First-principles data

1. Hf2Ni4ZnGa, thin (10-10)-oriented layer, ~10 Å thick, outermost Ni replaced by Pd: r²SCAN computed band gap 0.00 eV
2. hexagonal Ti4SnN2O in P-6m2: HISS computed band gap 0.00 eV
3. Cd3SnSe4 in I-42m, Ga substituting for Sn, 1 in 4: SevenNet-l3i5 (machine-learned potential) substitution energy -0.48 eV
4. rhombohedral MgLaAu4Zn2 in R-3m, neutral vacant lanthanum site (VLa), 32-atom simulation cell, with respect to the elemental phases: r²SCAN+SOC (remark: doubtful: it includes the strain energy of another functional's geometry) formation energy 4.53 eV